Simulation summary

DFT-r2SCAN predicts that ScRh3Al2 in P4/mmm has a magnitude of C_Q(Al) of 1.78 MHz and a highest-frequency Al NQR line of 0.534 MHz.
DFT-r2SCAN predicts that CuGa in P6/mmm, #191 has a shear modulus of 49.7 GPa, a tensile modulus of 129 GPa, a Poisson's ratio of 0.30, a D_calc of 7.35 g/cm3, a bulk modulus (K) of 108 GPa and a universal elastic anisotropy (A_U) of 0.27.
DFT-r2SCAN gives NaSr3TaS6 in R-3c, #167 an electron eff. mass (ab plane) of 0.93 mₑ and an effective electron mass in the c direction of 0.79 mₑ.
DFT-r2SCAN gives B2 MnHg an unscreened free-carrier plasma energy ħω_p of 5.83 eV, a lowest volume plasmon energy E_p of 11.46 eV, a LSPR quality factor −ε′/ε″ (λ = 633 nm) of 0.32, an α_s (opaque sample) of 37 %, a luminous transmittance of a 10 nm thick film of 39 % and a mean imaginary part of the interband dielectric function from 800 to 2500 nm of 32.
DFT-r2SCAN predicts that IrPt2Zn6 in C2/m, #12 has a Pt–Zn nearest-neighbor distance of 2.57 angstrom, an Ir–Zn nearest-neighbor distance of 2.60 angstrom and a shortest Zn–Zn bond length of 2.63 angstrom.
r2SCAN+rVV10 predicts that KSrBi in Pnma has an electron band mass of 0.17 mₑ.
r2SCAN+rVV10 predicts that GaSnBi2 in P4/mmm has an imaginary dielectric function ε_2 (interband only) at 0.5 eV of 107, an imaginary dielectric function ε_2 (interband only) at 0.75 eV of 74, an imaginary dielectric function ε_2 (interband only) at 1 eV of 48, an imaginary dielectric function ε_2 (interband only) at 1.25 eV of 49, an imaginary dielectric function ε_2 (interband only) at 1.5 eV of 43 and an imaginary dielectric function ε_2 (interband only) at 2 eV of 32.
DFT-r2SCAN predicts that Li2TlRhF6 in C2/c has a ⟨V_Bader⟩(Li) of 3.1 Å^3, a ⟨V_Bader⟩(Tl) of 29.1 Å^3, a ⟨V_Bader⟩(Rh) of 12.1 Å^3 and a ⟨V_Bader⟩(F) of 14.4 Å^3.
r2SCAN shifted to the HSE06 gap predicts that CuSnSeF in P4/nmm, #129 has a RI at 589 nm (polarization ⊥ c) of 4.82 and a RI at 589 nm (along c) of 3.30.
r2SCAN+U+rVV10 shifted to the HSE06 gap gives vanadium tetrabromide in P-42m, #111 a long-wavelength index of refraction of 2.00, an ion-clamped dielectric constant of 4.02, a refractive index n (λ = 589 nm) of 2.10, an optical absorption edge at 1 μm⁻¹ (direct transitions only) of 1.94 eV, a computed absorption onset relative to the band gap of 0.12 eV and an optical absorption edge at 10 μm⁻¹ (direct transitions only) of 2.81 eV.
r2SCAN+U+rVV10 predicts that diamminenickel(II) chloride in C2/m, #12 has a compression modulus of 27 GPa.
DFT-r2SCAN gives Sc5Zr4Zn in P4/mmm, #123 a reflectance at 450 nm of 51 %, a reflectance at 550 nm of 51 %, a reflectance at 633 nm of 53 % and a reflectance at 650 nm of 53 %.
DFT-r2SCAN gives La4Mg3Fe2 in P2/m, #10 a maximum spin moment within an atomic sphere of 2.36 Bohr magnetons.
DFT-r2SCAN gives CsTc(SO4)2 in P-3, #147 a valence-band effective DOS at 300 K of 6.8e+20 per cm³ and an absolute energy difference between the majority- and minority-spin VBMs of 0.76 eV.
DFT-r2SCAN predicts that HfZr2NiIr2Ga3 in Amm2 has a reflectance at 450 nm of 51 %, a reflectance at 550 nm of 47 %, a reflectance at 633 nm of 53 % and a reflectance at 650 nm of 53 %.
DFT-r2SCAN gives Al3O3N in R-3m, #166 a mean atoms-in-molecules (AIM) charge on Al of 2.56 e, a mean atoms-in-molecules (AIM) charge on O of -1.75 e and a mean atoms-in-molecules (AIM) charge on N of -2.42 e.
DFT-r2SCAN predicts that LaYO2(CN2) in P3m1 has an energy separation between the two highest valence bands of 0.00 eV.
DFT-r2SCAN gives Nb3Fe8Rh in P3m1 a net magnetization of 1.49 Bohr magnetons per atom.
DFT-r2SCAN predicts that VMnFe in P3m1, #156 has a d(log moment)/d(log volume) of 1.58 and a bulk modulus (K) of 118 GPa.
DFT-HSE06 predicts that Na2AgMnCl5 in Cmc21, #36 has a computed minimum direct energy gap of 4.49 eV.
r2SCAN+rVV10 gives C12H24CuN10O8 in P-1, #2 an electric field gradient (EFG) V_zz at copper nuclei of -15.1 ×10²¹ V/m², a copper electric field gradient (EFG) asymmetry parameter of 0.10, a magnitude of C_Q(Cu) of 80.5 MHz and a highest-frequency Cu NQR line of 40.3 MHz.
r2SCAN+rVV10 predicts that Sr2NI in R-3m has a compression modulus of 48 GPa.
DFT-r2SCAN gives strontium nitride hydride in Fd-3m, #227 a volume of 19.7 Å³/atom.
DFT-HSE06 predicts that Ni6SnS2 in I4mm, #107 has a computed E_g of 0.00 eV.